Simulation summary

Calculations on a neutral magnesium vacancy defect (site 2 of 2) in SrMg6In6 (C2/m) (supercell size: 26 atoms) with r²SCAN yield a mean density of states in a window of roughly ±0.4 eV centred on EF of 0.397 states/eV per atom.
With r²SCAN, we obtain for Hf5C4N (I4/m) a mean density of states in a window of roughly ±0.2 eV centred on EF of 0.138 states/eV per atom.
Calculations on a neutral ruthenium self-interstitial in SrRuCoO6 (P312) (supercell size: 27 atoms) with PBEsol+SOC (remark: doubtful: the moment doesn't fit the electron count, so bands are partly filled on this k-mesh) yield a cell spin magnetic moment of 2.826 μB, a largest local magnetic moment (spin contribution) of 1.363 μB and a maximum absolute m_orb over all atomic sites of 0.036 μB.
Calculations on tin-site iron in distrontium stannate (Sr2SnO4) (P4_2/ncm) (site fraction 1/4) with HSE yield a cell parameter a of 5.722 angstrom, a length of lattice vector c of 12.36 angstrom, an average of the 6 shortest interatomic distances from the doping site of 1.949 angstrom and a relative variation of the volume per atom of -2.554 %.
Calculations on TaTi2Fe3As3 (Amm2) with MGGAC yield a mean density of states in a window of roughly ±0.4 eV centred on EF of 0.674 states/eV per atom.
With vdW-DF3-opt2, we obtain for the (10-11) surface of Hf6Zn7 (R-3m) (4.4 Å film) a calculated E_gap of 0.00 eV.
Calculations on KCl2 (C2/m) with LDA yield a calculated E_gap of 2.92 eV.
With SOGGA, we obtain for copper-site phosphorus in cuprous nitride (Cu3N) (Pm-3m) (site fraction 1/24) a calculated energy gap between occupied and unoccupied states of 0.000 eV.
Calculations on a neutral palladium vacancy defect in ZrIr2Pd (P4/mmm) (32-atom supercell, elemental reference states) with GGA-PBEsol (remark: doubtful) yield an energy of formation of 2.81 eV.
Calculations on LaInZnTe3 (P2_1/m) with r²SCAN yield a volume per atom of 35.9 Å³/atom.
With r²SCAN, we obtain for BaPt2Ga2(100) surface (P4/nmm) (film 8.9 angstroms in thickness) a mean density of states in a window of roughly ±0.2 eV centred on EF of 0.431 states/eV per atom.
Calculations on NbMo7 (R-3m) with r²SCAN-L yield a mean density of states in a window of roughly ±0.4 eV centred on EF of 0.559 states/eV per atom.
With vdW-DF2, we obtain for Sr2Pt2In(010) surface (C2/c) (film 11.9 angstroms in thickness) (remark: doubtful: it includes the strain energy of another functional's geometry) a surface energy γ of 1.00 J m-2.
Calculations on titanium-site gallium in Ti4Co7Ge6 (Im-3m) (site fraction 1/8) with PET-OMat-S (machine-learned potential) yield a substitution energy E_sub of 1.70 eV.
With vdW-DF-C09, we obtain for Hf8Sn(100) surface (I4/mmm) (film 4.7 angstroms in thickness) (remark: doubtful: it includes the strain energy of another functional's geometry) a surface energy γ of 2.39 J m-2.
With r²SCAN+D3(BJ), we obtain for neutral yttrium on the indium site (site 1 of 3) in Y3In3Ga2N8 (Pm) (32-atom supercell, elemental reference states) an energy of formation of -3.11 eV.